DFT results

Within r²SCAN ΔSCF on r²SCAN+rVV10 geometries, a C atom (bonded to 2 H, O and C; C-O 1.47 Å, C-C 1.50 Å; one of 3 alike) of intact adsorbed Si(OEt)4 on monoclinic HfO2(-111) fluorinated to 18.3 F atoms/nm² (coverage 0.76 per nm²) (remark: not checked against measurements; the surface is metastable, as it has a lower form; a bond of the surface opens) is found to have a C 1s XPS binding-energy shift from gaseous TEOS C bonded to 2 H, O and C of 1.49 eV, an initial-state part of the C 1s shift (relative to C bonded to 2 H, O and C in gaseous Si(OEt)4) of 2.38 eV and a final-state (screening) part of the C 1s shift (relative to C bonded to 2 H, O and C in gaseous Si(OEt)4) of -0.89 eV.

A C atom (in CH3; bonded to 3 H, and to 2 Cu of the surface; one of 2 alike) of reacted InMe3 (split into CH3In (on Cu) and 2 × CH3 (on Cu)) on bare Cu(100) (coverage 0.99 per nm²) was studied in RPBE ΔSCF on r²SCAN+rVV10 geometries (remark: not checked against measurements; other products may be lower), where its work-function-corrected C 1s BE shift (adsorbate-free surface Φ added) relative to C coordinated to 3 H and one In in trimethylindium (TMI) vapor equals -1.41 eV.

Within HSE06 ΔSCF on r²SCAN+rVV10 geometries, a C atom (in C4H10AlO; bonded to 3 H and Al) of the adsorbed product of the step N-H* + AlMe2(OiPr) → N-AlMe(OiPr)* + CH4 on α-cristobalite-type SiO2(101) with a surface NH2 concentration of 4.9 × 10¹⁸ m⁻² (coverage 0.61 per nm²) (remark: not checked against measurements; one of several forms of this termination; the surface is metastable, as it has a lower form; the product may have lower forms) is found to have a shift in C 1s binding energy from that of C bonded to 3 H and Al in dimethylaluminum isopropoxide (DMAI) vapor of -1.73 eV.

A C atom (in C4H12NSi; bonded to 3 H and N; one of 2 alike) of reacted SiMe3(NMe2) (split into C4H12NSi (on Ta), CH2 (on Ta) and H (on Ta)) on bare θ-TaN(0001), ending in Ta (coverage 1.12 per nm²) was studied in PBEsol ΔSCF on r²SCAN+rVV10 geometries (remark: not checked against measurements; the surface is metastable, as it has a lower form; other products may be lower), where its core-level C 1s binding-energy shift (relative to C bonded to 3 H and N in gaseous SiMe3(NMe2), after adding the adsorbate-free surface's work function) equals -0.42 eV.

A C atom (in C2H5Zn; bonded to 2 H, C and Zn) of reacted ZnEt2 (split into C2H5Zn (on O) and C2H5 (on Al)) on bare amorphous Al2O3 substrate (coverage 0.90 per nm²) was studied in PBEsol ΔSCF on r²SCAN+rVV10 geometries (remark: not checked against measurements; one small patch, and a learned potential made the glass; other products may be lower), where its CLS of C 1s relative to C bonded to 2 H, C and Zn in diethylzinc vapour equals -0.14 eV.

Within HSE06 ΔSCF on r²SCAN+rVV10 geometries, a C atom (bonded to 3 H and Al; C-Al 1.97 Å) of intact adsorbed AlMe3 on (10-10) surface of AlN with one NH2 group bound to each outermost aluminum atom and one hydrogen atom to each outermost nitrogen atom (coverage 1.08 per nm²) (remark: not checked against measurements) is found to have a C 1s CLS (reference: C bonded to 3 H and Al in TMAl gas) of -2.42 eV.

A C_As-Si_Al pair in zinc-blende AlAs [F-43m] (charge 0, atom: C with 1 Si at 1.90 Å and 3 Al at 2.08 Å, part of the defect) was studied in HSE06 ΔSCF on r²SCAN geometries (remark: such values missed their lab check; one k-point can split like atoms by about 0.3 eV), where its C 1s BE shift referenced to the carbon-on-arsenic defect with charge -1 equals 0.99 eV.

Within RPBE ΔSCF on r²SCAN+rVV10 geometries, a C atom (in C5H4; bonded to H and 2 C, and to Ir of the surface; C-C 1.42 to 1.48 Å, C-surface Ir 2.32 Å; one of 2 alike) of the adsorbed product of the step C5H5* → C5H4* + H* (earlier: Cp is adsorbed alone) on clean (111) surface of iridium (coverage 0.98 per nm²) (remark: not checked against measurements; the product may have lower forms) is found to have a core-level C 1s binding-energy shift (relative to C bonded to H and 2 C in gaseous CpH, C-C 1.35 to 1.46 Å, after adding the adsorbate-free surface's work function) of -0.68 eV.